Calculated properties

crystal & case & theory & remark & result \\
\hline
atomic S on the Si/Ti-terminated C54-TiSi2(131) surface & axes a < b < c, 1.4 S atoms/nm², most stable site & rev-vdW-DF2 & - & maximum host-atom displacement 0.17 Å; lattice distortion energy of the host 0.16 eV \\
the transition state for diffusion of F into the Ni/Si-terminated NiSi(010) surface & axes b < a < c, 1.7 F atoms/nm², between its most stable site up to 2.15 Å deep and that 2.15 to 4.3 Å deep & rev-vdW-DF2 & the saddle leads to a state with a displaced host atom & maximum host-atom displacement 1.02 Å; lattice distortion energy of the host 2.98 eV \\
the transition state for diffusion of H into the Mo/Si-terminated tetragonal MoSi2(110) surface & 1.9 H atoms/nm², between its most stable site on the surface and that up to 2.15 Å deep & rev-vdW-DF2 & - & maximum host-atom displacement 0.43 Å; lattice distortion energy of the host 0.45 eV \\
subsurface hydrogen occupying an interstitial position in Pt(111) & the most weakly bound atom of an adsorbed layer of 10.6 H atoms/nm² (5 per cell), with the others left on the surface, most stable site up to 2.15 Å deep & rev-vdW-DF2 & - & Δr$_{max}$ of the host atoms (due to all H in the cell) 0.43 Å; lattice distortion energy of the host per cell, induced by all H atoms together 0.52 eV \\